| compound | case | theory | remark | result |
|---|---|---|---|---|
| near-interfacial O_i defect in an a-Al₂O₃/a-InGaZn₄O₇ stack | 0.6 Å inside amorphous InGaZn₄O₇ from interface 2, coordinated by 1 In, 1 O and 1 Zn in the 0 charge state and by 1 Al, 2 In and 1 Zn in the -2 state | TASK | one site in one model; a metastable level in HSE06; the glass itself may hold the carrier; not converged with the cell's size; the same calculation in HSE06 missed its lab check | (0/-1) charge transition level above the VBM of amorphous InGaZn₄O₇ 0.64 eV; (-1/-2) charge transition level above the VBM of amorphous InGaZn₄O₇ 0.42 eV |
| an O vacancy with added 2 H near the interface of amorphous HfO2 on amorphous InGaZn4O7 | 0.9 Å into the amorphous InGaZn4O7 from interface 2 | TASK | one site in one model; a metastable level in HSE06; the glass itself may hold the carrier; the passivant doesn't stay bonded at the defect; the defect moves or rebonds away from this site; includes a wider rearrangement of the stack; its depth differs with its charge; the same calculation in HSE06 missed its lab check | (+3/+2) charge transition level above the VBM of amorphous InGaZn₄O₇ 0.06 eV |